Computed values

formula  space group  functional  remark  result
Y5Ir  C2/m  DFT-r2SCAN  -  total DOS at the Fermi energy calculated with SOC 0.67 per eV per atom; E_coh (SOC) 4.76 eV/atom
Na2PaMoO6  C2/m  DFT-r2SCAN  -  calculated direct gap E_g^dir 0.56 eV; calculated electronic band gap E_g with SOC included 0.44 eV
La8As4P3S  R-3m  r2SCAN+rVV10  -  La-5d N(E_F) per eV per La atom 0.27; La-4f N(E_F) per eV per La atom 0.029; As-4s N(E_F) per eV per As atom 0.00; As-4p N(E_F) per eV per As atom 0.053; P-3p N(E_F) per eV per P atom 0.051; S-3p N(E_F) per eV per S atom 0.023
La6Zn5Ge  Cmmm  DFT-r2SCAN  -  single-crystal elastic constant C44 32.8 GPa; single-crystal elastic constant C55 33.5 GPa; single-crystal elastic constant C66 18.3 GPa
Ba2CuZnMn2F14  C2/c  r2SCAN+U  -  distance between the nearest manganese and fluorine atoms 1.83 Å; distance between the nearest copper and fluorine atoms 1.90 Å; distance between the nearest zinc and fluorine atoms 2.03 Å; distance between the nearest barium and fluorine atoms 2.64 Å
Hf3Zr3NiSb2  P-62m  DFT-r2SCAN  metallic, and in good metals electrons carry most of the heat  bulk modulus divided by modulus of rigidity 1.65; longitudinal acoustic velocity 4.85 km s⁻¹; transverse wave speed c_T 2.81 km s⁻¹; average acoustic velocity 3.12 km s⁻¹; Debye temperature (Θ_D) 337 K; minimum lattice thermal conductivity 0.77 W/(m·K)
SrPd2F6  C2/m  r2SCAN+rVV10  -  mean Bader basin volume V_Bader of Sr 16.7 Å³; mean Bader basin volume V_Bader of Pd 16.4 Å³; mean Bader basin volume V_Bader of F 15.0 Å³
WFe3Al2  P4/mmm  DFT-r2SCAN  -  unsigned on-site spin magnetic moment (Fe, w/ SOC) 2.16 μB
Rb5LiO2Se  P4/mmm  r2SCAN+rVV10  -  V_zz(Li) -0.85 ×10²¹ V/m²; Li quadrupolar asymmetry parameter η_Q 0.00; Li quadrupolar coupling constant C_Q (absolute value) 0.821 MHz; highest Li NQR frequency 0.411 MHz; V_zz(O) -0.39 ×10²¹ V/m²; O quadrupolar asymmetry parameter η_Q 0.00
KNa2SnF8  P2/m  DFT-r2SCAN  -  density of states effective mass for electrons 20 m_e; effective conduction band density of states (300 K) 2.2e+21 cm⁻³; separation between the lowest conduction band and the next one of the same spin 3.85 eV; effective hole mass for density of states calculations 21 m_e; VB effective density of states at 300 K 2.4e+21 cm⁻³; separation of the two highest valence bands in the VBM spin channel 0.14 eV
Ag2PbGeSe4  I222  r2SCAN+rVV10  -  distance between the nearest germanium and selenium atoms 2.36 Å; distance between the nearest silver and selenium atoms 2.60 Å; distance between the nearest lead and selenium atoms 3.16 Å
Sr6Bi2Al12O27  R3  r2SCAN shifted to the HSE06 gap+SOC  -  static refractive index n(0) 1.75; electronic dielectric constant 3.07; RI at 589 nm 1.78; zero-frequency electronic birefringence Δn(0) 0.013; birefringence at a wavelength of 589 nm 0.011; Abbe number 34